DFT results

1. ordered InP$_{0.25}$As$_{0.75}$ [No. 6], Si at the P position, site fraction 1/4: GGA-PBEsol (remark: doubtful) energy of substitution 1.44 eV
2. ZrV4Mo [F-43m], Ta substituting for V, 1 in 16: GGA-PBEsol energy of substitution 0.32 eV
3. Rb$_{2}$AgCoCl$_{6}$ [No. 225], O at the Cl position, site fraction 1/24: MS1 (remark: doubtful: it includes the strain energy of another functional's geometry) energy of substitution 2.14 eV
4. ZnInSn [No. 216], Ga at the Zn position, site fraction 1/8: HSE06 energy of substitution 0.11 eV
5. CuO [No. 131], Ag at the Cu position, site fraction 1/16: r²SCAN+SOC (remark: doubtful: it includes the strain energy of another functional's geometry) energy of substitution 1.07 eV
6. InAlO$_{3}$ [No. 146], Si at the Al position (site 2 of 2), site fraction 1/8: PET-OMat-S (machine-learned potential) energy of substitution 1.59 eV
7. Zr$_{3}$CoNiSi$_{3}$ [No. 38], Au at the Ni position, site fraction 1/6: r²SCAN energy of substitution 0.98 eV
8. BaP$_{3}$ [No. 14], K at the Ba position, site fraction 1/8: HSE06 (remark: doubtful: it includes the strain energy of another functional's geometry) energy of substitution 2.60 eV
9. MgHg2Te3 [P3m1], P substituting for Te (site 3 of 6), 1 in 18: r²SCAN energy of substitution 1.32 eV
10. Rb$_{2}$Sb$_{2}$SSe$_{3}$ [No. 1], I at the Se position (site 1 of 3), site fraction 1/12: GGA-PBEsol energy of substitution 0.06 eV
11. TiMo3S5Se3 [Cm], As substituting for Se (site 2 of 3), 1 in 6: PET-MAD-S 1.6 (machine-learned potential) (remark: doubtful: it includes the strain energy of another functional's geometry) energy of substitution 1.06 eV
12. La$_{4}$Si$_{2}$Sb [No. 122], Cu at the Si position, site fraction 1/8: GGA-PBEsol energy of substitution 1.73 eV
13. MgB$_{7}$ [No. 12], Te at the Mg position (12-fold site), site fraction 1/8: MACE-MPA-0 (machine-learned potential) energy of substitution 4.93 eV
14. Mg$_{2}$Al$_{2}$Se$_{5}$ [No. 164], Sn at the Al position, site fraction 1/8: MS1 (remark: doubtful: it includes the strain energy of another functional's geometry) energy of substitution 2.34 eV
15. CaHfGeO$_{5}$ [No. 15], N at the O position (site 1 of 3), site fraction 1/20: r²SCAN energy of substitution 5.66 eV
16. Al$_{7}$P$_{2}$AsSb$_{4}$ [No. 160], Ge at the Sb position (site 1 of 4), site fraction 1/16: HSE06 (remark: doubtful: it includes the strain energy of another functional's geometry) energy of substitution 0.91 eV